TiSnS4 [P-3m1], on the lattice of HfSnS4 by HSE06 -> computed smallest direct gap 1.349 eV
AsNbO10Ta2 [Amm2], under biaxial strain of +3% in the (001) plane, other dimensions fixed by HSE06@PBE -> computed smallest direct gap 4.367 eV
BeGa2O4 [P21/m], +3.6% biaxial strain parallel to (001) by HSE06@PBE -> computed smallest direct gap 4.164 eV
HgTe2Zn [R3m] by r2SCAN -> computed smallest direct gap 0.458 eV
4H-germanium carbide [P63mc] by PBE0@PBE -> computed smallest direct gap 4.885 eV
GeSc2Se2Te2 [I-4m2], +1.6% biaxial strain in the (001) plane by PBE -> computed smallest direct gap 0.427 eV
AlGa2InO6 [Cm] by HSE06@PBE -> computed smallest direct gap 3.810 eV
zinc-blende CdSe [F-43m], -1% uniaxial strain along [110] by PBE0 -> computed smallest direct gap 2.012 eV; vs expt.: unstrained CdSe (zincblende, F-43m): band gap = 1.7 eV (300 K)
Cd3S2Se [P3m1], uniaxially strained by +2% along [0001], zero transverse strain by HSE06@PBE -> computed smallest direct gap 1.378 eV
InN2Sc [R-3m], +1% biaxial strain parallel to (10-10) by PBE -> computed smallest direct gap 1.987 eV
Hg2Zn6S7Se [P3m1] by HSE06@PBE -> computed smallest direct gap 1.687 eV
AlGa3P4 [Pmm2] by r2SCAN -> computed smallest direct gap 1.921 eV